## ZrRh7 in No. 225
r2SCAN results
density of states at the Fermi energy: 0.86 per eV per atom

## NiAs-type niobium(II) sulfide
r2SCAN results
optical dielectric constant (real part, 633 nm): -5.7
imaginary part of the dielectric function at 633 nm: 20

## Co3In2S2 in No. 166
r2SCAN results
Im ε_inter at ħω = 3 eV: 11
Im ε_inter at ħω = 5 eV: 7.5

## Zr6Co2Sn in Immm
r2SCAN results
total spin magnetic moment with spin-orbit coupling: 1.88 μB per formula unit